1. Si diffusion along the Σ11 (332)[1-10] symmetric tilt grain boundary in bcc W: RPBE (remark: the same calculation in r2SCAN missed its lab check) migration barrier of the pair of substitutional Si and a vacancy on W sites (along [1-10]) 2.19 eV, migration barrier of the pair of substitutional Si and a vacancy on W sites (along [11-3]) 1.78 eV, migration barrier of the Si interstitial or interstitialcy (along [1-10]) 3.44 eV, migration barrier of the Si interstitial or interstitialcy (along [11-3]) 2.03 eV